Computed values

Compound	Space group	System	Method	Result
CsLi4BrCl4	Amm2, orthorhombic	-	r²SCAN	high-frequency relative permittivity 2.55; lowest Γ-point optical vibrational wavenumber 43 cm-1; ω_max(Γ) with LO–TO splitting 433 cm-1; mean polar phonon frequency 99 cm-1
Ca4Ir7As6	Im-3m	-	PBEsol, at 300 K with vibrations	V(300 K) from PBEsol including phonons 16.89 A^3/atom
Mg3ZnTe4	I-42m, tetragonal	-	HSE06	theoretical band-gap energy 2.94 eV
ZnGaSiAs3	Cm, monoclinic	-	r2SCAN+rVV10	m*_DOS,e 0.47 m_0; electron effective mass in the lightest direction 0.12 m_0; electron effective mass in the heaviest direction 0.70 m_0; energy separation to the next conduction band at the CBM 0.97 eV; DOS effective mass md* for holes 0.78 m_0; hole effective mass in the lightest direction 0.11 m_0
LaAuO2	P63/mmc	-	G0W0 from r2SCAN	minimum direct gap from r²SCAN-based G₀W₀ 4.18 eV; r2SCAN-based G0W0 direct–fundamental gap difference 0.09 eV
Sc5S6	C2/m	-	r²SCAN	magnetization M 0.00 μB/atom
sodium dithiophosphate	Fmm2, orthorhombic	-	HSE06	theoretical band-gap energy 4.56 eV
CuGaAlSbTe2	Imm2, orthorhombic	-	HSE06	theoretical smallest direct band-gap energy Eg,dir 0.96 eV
BeInPO4	Pna21, orthorhombic	-	HSE06	theoretical band-gap energy 3.07 eV
beta-rubidium silanide	-	-	r2SCAN+rVV10	cell volume per atom 17.6 A^3/atom
K4MgSb2	R-3m, rhombohedral	-	r2SCAN+rVV10	magnetization M 0.00 μB/atom
Mg2ZnGa	Fm-3m, cubic	wavelength: 800, thickness: 10	PBEsol	b* -10; chroma C* 14; total solar absorptance of a smooth, flat surface 14 %; light transmittance τv of a layer of thickness 10 nm under daylight illumination 23 %; width of the spectral range with hyperbolic behavior 0.00 eV; difference in reflectivity between polarization directions at a wavelength of 800 nm 0 points